First-principles data

[RPBE] a single Ru adatom on Co(0001) under 1.5% of biaxial compression (remark: the same calculation in r2SCAN+rVV10 missed its lab check on metal adatoms): adatom adsorption energy, E_ads = E(slab+atom) − E(slab) − E(atom) = -4.162 eV
[DFT-LDA] a 5-layer stack of WSe2 in AbA BaB AcA BaB AbA stacking, sites lettered from the bottom, anions in capitals (remark: not checked against measurements): in-plane lattice parameter a constrained to the monolayer value = 3.252 Å, electrostatic potential step Δφ across the slab (vacuum above minus below) = 0.0 mV, out-of-plane 2D polarisation (positive upwards) = 0.000 pC/m
[HSE06 ΔSCF on r2SCAN geometries] non-crystalline InGaZnO₄, O atom (of a hydroxyl; neighbours Zn at 2.07 Å (which has 5 O), Zn at 2.09 Å (5 O), In at 2.26 Å (7 O); H at 0.988 Å; 0.99 Å from the defect) at interstitial H (charge +1; as a hydroxyl; nearest metals Zn at 2.2 Å, Zn at 2.4 Å, Zn at 2.7 Å, In at 2.7 Å and In at 2.9 Å) (remark: a learned potential made the glass; without the cell's charged background, about 0.2 eV higher per unit of positive charge): O 1s binding energy relative to the average for oxygen in the defect-free film = 0.73 eV
[a collision-limit estimate on r2SCAN-D4//PBE0-D3(BJ)] gas-phase reaction HfCl3(NC4H8) → HfCl3 + NC4H8, NC4H8: pyrrolidino (remark: not checked against measurements): log₁₀ of the upper-bound high-pressure-limit rate coefficient in s⁻¹ at 200 °C = -22.5, log₁₀ of the upper-bound high-pressure-limit rate coefficient in s⁻¹ at 300 °C = -15.3, log₁₀ of the upper-bound high-pressure-limit rate coefficient in s⁻¹ at 400 °C = -10.2